Formula; Space group; System; Method; Result; lab value
orthorhombic GeSi₂; Cmcm; -; DFT (r2SCAN); "calculated density 3.41 g/cm³; E_hull (compound itself excluded from the hull) 19 meV per atom; cohesive energy 4.39 eV/atom"; -
hexagonal Na₃ScCl₆; P6₃/mcm; -; r2SCAN+rVV10; "calculated density 2.22 g/cm³; E_hull (compound itself excluded from the hull) 36 meV per atom; cohesive energy 3.81 eV/atom"; -
Co2Ni2Pt; I4/mmm; -; DFT (r2SCAN); "calculated density 12.13 g/cm³; E_hull (compound itself excluded from the hull) 81 meV per atom; cohesive energy 4.90 eV/atom; electronic density of states at the Fermi level N(EF) 0.70 per eV per atom"; -
Ni2GaAlSi; P3m1; -; DFT (r2SCAN); "calculated density 6.23 g/cm³; E_hull (compound itself excluded from the hull) 14 meV per atom; cohesive energy 4.58 eV/atom; electronic density of states at the Fermi level N(EF) 0.24 per eV per atom"; -
Ti2NbO6; P42/mnm; -; r2SCAN+U; "calculated density 4.77 g/cm³; E_hull (compound itself excluded from the hull) 11 meV per atom; electronic density of states at the Fermi level N(EF) 0.20 per eV per atom"; -
LiNiAlBr6; P-1; -; DFT (r2SCAN); "calculated density 3.58 g/cm³; E_hull (compound itself excluded from the hull) 53 meV per atom; cohesive energy 3.13 eV/atom"; -
Li6Rh4Pd4Pt4Ge3Si3; C2/m; -; r2SCAN+rVV10; "calculated density 10.57 g/cm³; E_hull (compound itself excluded from the hull) 27 meV per atom; cohesive energy 4.93 eV/atom; electronic density of states at the Fermi level N(EF) 0.22 per eV per atom"; -
cubic CuSc₂Ti₆N₇; P4₃32; -; DFT (r2SCAN); "calculated density 5.31 g/cm³; cohesive energy 6.24 eV/atom; electronic density of states at the Fermi level N(EF) 0.158 per eV per atom"; -
tetragonal AgZn₂InS₄; I4̄; -; DFT (r2SCAN); "calculated density 4.57 g/cm³; E_hull (compound itself excluded from the hull) 13 meV per atom; cohesive energy 3.26 eV/atom"; -
cubic Gd₅Bi₃O₁₂; Im3̄m; -; DFT (r2SCAN); "calculated density 8.14 g/cm³; cohesive energy 5.83 eV/atom"; -
triclinic CsSe₃S₃; P1; -; r2SCAN+rVV10; "calculated density 3.55 g/cm³; E_hull (compound itself excluded from the hull) 33 meV per atom; cohesive energy 2.95 eV/atom"; -
hexagonal Au₂Ta₁₂N₁₁; P6₃/mmc; -; DFT (r2SCAN); "calculated density 15.63 g/cm³; E_hull (compound itself excluded from the hull) 46 meV per atom; electronic density of states at the Fermi level N(EF) 0.07 per eV per atom"; -
trigonal Zr₅Sn₂N₄; P3̄m1; -; DFT (r2SCAN); "calculated density 7.19 g/cm³; E_hull (compound itself excluded from the hull) 122 meV per atom; cohesive energy 6.34 eV/atom; electronic density of states at the Fermi level N(EF) 0.51 per eV per atom"; -
tetragonal AcNiGa; P4/nmm; -; DFT (r2SCAN); "calculated density 8.44 g/cm³; E_hull (compound itself excluded from the hull) 69 meV per atom; cohesive energy 4.15 eV/atom; electronic density of states at the Fermi level N(EF) 0.70 per eV per atom"; -
Al2(B3O7)(OH); Pnma; -; DFT (r2SCAN); "calculated density 2.04 g/cm³; E_hull (compound itself excluded from the hull) 1 meV per atom; cohesive energy 6.32 eV/atom"; -
cubic TcP; P2₁3; no spin; DFT (r2SCAN); "calculated density 7.78 g/cm³; cohesive energy 5.43 eV/atom"; -
triclinic LiPb₄GdTh₆Cl₃₆; P1; -; r2SCAN+rVV10; "calculated density 4.17 g/cm³; E_hull (compound itself excluded from the hull) 91 meV per atom; cohesive energy 4.37 eV/atom"; -
monoclinic CoNi₃Pt₂; P2/m; -; DFT (r2SCAN); "calculated density 13.85 g/cm³; E_hull (compound itself excluded from the hull) 34 meV per atom; cohesive energy 5.09 eV/atom; electronic density of states at the Fermi level N(EF) 0.82 per eV per atom"; -
monoclinic AgAu₂In₃O₆; C2/m; -; r2SCAN+rVV10; "calculated density 8.95 g/cm³; E_hull (compound itself excluded from the hull) 24 meV per atom; cohesive energy 4.22 eV/atom"; -
monoclinic SbB₃O₆; Cc; -; DFT (r2SCAN); "calculated density 2.65 g/cm³; E_hull (compound itself excluded from the hull) 60 meV per atom; cohesive energy 6.04 eV/atom"; -
tetragonal Mg₄Zn₃O₇; I4/mmm; -; DFT (r2SCAN); "calculated density 5.07 g/cm³; E_hull (compound itself excluded from the hull) 40 meV per atom; cohesive energy 4.58 eV/atom"; -
monoclinic Ca₇Bi₂S₁₀; C2/m; no spin; r2SCAN+rVV10; "calculated density 3.68 g/cm³; cohesive energy 4.59 eV/atom"; -
orthorhombic ScS₂; Immm; -; DFT (r2SCAN); "calculated density 3.11 g/cm³; E_hull (compound itself excluded from the hull) 111 meV per atom; cohesive energy 5.03 eV/atom"; -
orthorhombic CaRhSn; Pnma; -; DFT (r2SCAN); "calculated density 6.59 g/cm³; cohesive energy 4.35 eV/atom; electronic density of states at the Fermi level N(EF) 0.468 per eV per atom"; -
monoclinic RbAgHfTe₂S; P2₁/m; -; r2SCAN+rVV10; "calculated density 6.38 g/cm³; E_hull (compound itself excluded from the hull) -17 meV per atom; cohesive energy 4.24 eV/atom"; -
hexagonal HfZrN₂; P6₃/mmc; -; DFT (r2SCAN); "calculated density 10.40 g/cm³; E_hull (compound itself excluded from the hull) -34 meV per atom; cohesive energy 7.38 eV/atom; electronic density of states at the Fermi level N(EF) 0.06 per eV per atom"; -
tetragonal Sc₂ON; I4₁/amd; -; DFT (r2SCAN); "calculated density 4.46 g/cm³; E_hull (compound itself excluded from the hull) -3 meV per atom; cohesive energy 6.68 eV/atom; electronic density of states at the Fermi level N(EF) 0.26 per eV per atom"; -
orthorhombic CsCa₃O; Cmcm; -; DFT (r2SCAN); "calculated density 2.00 g/cm³; E_hull (compound itself excluded from the hull) 79 meV per atom; cohesive energy 3.16 eV/atom; electronic density of states at the Fermi level N(EF) 0.72 per eV per atom"; -
Mn6Zn2BN; Fm-3m; -; DFT (r2SCAN); "calculated density 6.29 g/cm³; E_hull (compound itself excluded from the hull) 85 meV per atom; cohesive energy 3.58 eV/atom; electronic density of states at the Fermi level N(EF) 0.40 per eV per atom"; -
tetragonal SiS2; I-42d; -; r2SCAN+rVV10; "calculated density 2.36 g/cm³; E_hull (compound itself excluded from the hull) 6 meV per atom; cohesive energy 4.39 eV/atom"; "SiS2 (Ibam): cohesive energy 4.21 eV per atom (heats of formation); SiS2 (orthorhombic, Ibam): density 2.04 g/cm³"
monoclinic CdF₂·H₂O; P2₁; -; r2SCAN+rVV10; "calculated density 4.59 g/cm³; E_hull (compound itself excluded from the hull) 17 meV per atom; cohesive energy 3.55 eV/atom"; -
triclinic In₁₄CrGe₆S₂₈; P1; -; r2SCANh; "calculated density 4.32 g/cm³; E_hull (compound itself excluded from the hull) 86 meV per atom"; -